Computed values

At the r²SCAN+rVV10 level, layered hexagonal (held flat) Zn0.67Mg0.33O with Sc on 12.5% of the cation sites and compensating vacancies on 6.25% of the cation sites (stress-free, one quasi-random Zn23Mg16Sc6O48 cell) shows an effective coordination number of zinc of 4.5, an average bond distance of Zn to its bonded neighbors of 2.031 angstrom, an effective coordination number of magnesium of 4.6, an average bond distance of Mg to its bonded neighbors of 2.025 angstrom, an effective coordination number of scandium of 4.7 and an average bond distance of Sc to its bonded neighbors of 2.036 angstrom.
According to r²SCAN+rVV10, Zn-substituted m-phase ZrO₂ (P21/c) with a Zn cation fraction of 3.12% and a compensating O-vacancy fraction of 1.56% (clamped to the polar phase's (001) plane at +2% biaxial strain, in its own lowest orientation, one quasi-random Zr31ZnO63 cell) has an effective coordination number of zinc of 5.3, an average bond distance of Zn to its bonded neighbors of 2.108 angstrom, an effective coordination number of zirconium of 6.6, an average bond distance of Zr to its bonded neighbors of 2.136 angstrom, an effective coordination number of oxygen of 3.4 and an average bond distance of O to its bonded neighbors of 2.138 angstrom.
At the r²SCAN+rVV10 level, planar-constrained hexagonal h-ZnO with 8.33% of the cations replaced by Be (clamped to the wurtzite phase's (0001) plane at +1% biaxial strain, one quasi-random Zn44Be4O48 cell) shows an effective coordination number of zinc of 3.4, an average bond distance of Zn to its bonded neighbors of 1.909 angstrom, an effective coordination number of beryllium of 3.0, an average bond distance of Be to its bonded neighbors of 1.559 angstrom, an effective coordination number of oxygen of 3.0 and an average bond distance of O to its bonded neighbors of 1.836 angstrom.
According to r²SCAN+rVV10, ZnO in the flat-layer P6_3/mmc-type hexagonal structure (planarity imposed), cation sites 4.17% occupied by Sn and 4.17% vacant for charge neutrality (stress-free, one quasi-random Zn44Sn2O48 cell) has an effective coordination number of zinc of 4.3, an average bond distance of Zn to its bonded neighbors of 2.015 angstrom, an effective coordination number of tin of 4.9, an average bond distance of Sn to its bonded neighbors of 2.012 angstrom, an effective coordination number of oxygen of 4.2 and an average bond distance of O to its bonded neighbors of 2.015 angstrom.
At the r²SCAN+rVV10 level, ZnO in the flat-layer P6_3/mmc-type hexagonal structure (planarity imposed), cation sites 2.08% occupied by Zr and 2.08% vacant for charge neutrality (stress-free, one quasi-random Zn46ZrO48 cell) shows an effective coordination number of zinc of 4.4, an average bond distance of Zn to its bonded neighbors of 2.020 angstrom, an effective coordination number of zirconium of 4.7, an average bond distance of Zr to its bonded neighbors of 2.030 angstrom, an effective coordination number of oxygen of 4.3 and an average bond distance of O to its bonded neighbors of 2.021 angstrom.